Computed values

We ran HSE06-D3(BJ)//r²SCAN+rVV10 on the reaction O-AlMe2* + OH → O-AlMe(OH)* + Me (ligand's substitution by a radical; following O-H* + AlMe3 → O-AlMe2* + CH4; the grafted Al is bonded to one O and one OH of the surface) on hydroxylated α-cristobalite SiO2(101) (single silanols, 4.9 OH/nm²) (A_cell = 1.63 nm²) (remark: not checked against measurements; an electron probably moves on adsorption; the surface has already gained unpaired spins) and found that its activation barrier (from the adsorbed state) is 0.10 eV.

We ran RPBE//r²SCAN+rVV10 on the etch step (*Si)2(*SiI)SiI + I2(g) → (*Si)(*SiI)SiI2 + *SiI (I2 breaking the Si-Si back bond) on dimerized Si(100)-(2×1) with one terminal Si-I bond per dimer atom (A_cell = 1.18 nm²) (remark: r2SCAN+rVV10 missed its lab check on barriers; a higher saddle may lie on the way; a lower path may exist; includes the strain of a crowded layer) and found that its activation barrier (from the adsorbed state) is 3.95 eV, its transition-state energy (relative to the separated reactants) is 3.97 eV and its reverse barrier (from an intermediate) is 0.53 eV.

We ran HSE06-D3(BJ)//r²SCAN+rVV10 on the etch step (*Ge)2(*GeH)Si(OH) + HF(g) + H2O(g) → (*Ge)2(*GeH)SiF + H2O(g) + H2O(g) (HF replacing OH, with H2O as the proton's relay) on Si0.5Ge0.5(100) with each Si–Ge dimer capped by OH at Si and H at Ge, alternating sides along the row (Si site, starting coordination 1 O (1.66 Å) + 3 Ge (2.39, 2.39, 2.46 Å), rupture of the 1.66 Å bond, lateral cell area 1.22 nm²) (remark: r2SCAN+rVV10 missed its lab check on barriers; one random arrangement of the alloy; the saddle covers only part of the step) and found that its activation barrier (from the adsorbed state) is 0.67 eV, its transition-state energy (relative to the separated reactants) is -0.52 eV, its reverse barrier (from the adsorbed products) is 0.55 eV and its overall barrier (largest rise from any state to a later one, desorption included) is 0.86 eV.

When the reaction Hhfac → hfac* + H* (by O-H scission, opening one of the surface's Si-N bonds; Hhfac = hexafluoroacetylacetone (enol)) on amorphous Si3N4 with 4.3 NH2 and 4.3 NH per 100 Å² of surface (in-plane cell area 1.16 nm²) is calculated with r²SCAN+rVV10 (remark: this method missed its lab check on barriers; its edge-sharing tetrahedra may be unusually reactive; one patch of a glass that a learned potential made; the slab has a lower form), the activation barrier (from the adsorbed state) is 0.16 eV, the transition-state energy (relative to the separated reactants) is -0.70 eV and the largest barrier from a minimum on the path itself is 0.45 eV.

When the reaction O-H* + Ti(OiPr)4 → O-Ti(OiPr)3* + iPrOH (first ligand exchange) on hydroxylated α-Al2O3(0001) with 15.3 bridging OH/nm² (in-plane supercell area 1.37 nm²) is calculated with r²SCAN+rVV10 (remark: this method missed its lab check on barriers), the activation barrier (from the adsorbed state) is 0.89 eV, the transition-state energy (relative to the separated reactants) is -0.76 eV, the reverse barrier (from the adsorbed products) is 1.02 eV and the overall barrier (largest rise from any state to a later one, desorption included) is 0.90 eV.

We ran r²SCAN+rVV10 on the reaction NH3(g) → NH2* + H* (dissociative adsorption) at neighbouring atoms of two dimers in one row (bare Ge and bare Ge) on clean Ge(001)-(2×1) (in-plane supercell area 2.56 nm²) (remark: this method missed its lab check on barriers) and found that its activation barrier (from the adsorbed state) is 1.28 eV, its transition-state energy (relative to the separated reactants) is 0.05 eV and its reverse barrier is 0.88 eV.

When the reaction (O)2GaMe* + H2O → (O)2Ga(OH)* + CH4 (co-reactant's ligand exchange; following O-H* + GaMe3 → O-GaMe2* + CH4 and then O-H* + O-GaMe2* → (O)2GaMe* + CH4; the grafted Ga is bonded to two O and two OH of the surface) on hydroxylated β-Ga2O3(010), with 5.8 terminal OH and 5.8 bridging OH per nm² (1.37 nm² cell) is calculated with r²SCAN+rVV10 (remark: this method missed its lab check on barriers; a higher saddle may lie on the way; a lower path may exist; the barrier may be largely the molecule's release from another site), the activation barrier (from the adsorbed state) is 1.48 eV, the transition-state energy (relative to the separated reactants) is 0.26 eV and the reverse barrier (from the adsorbed products) is 1.04 eV.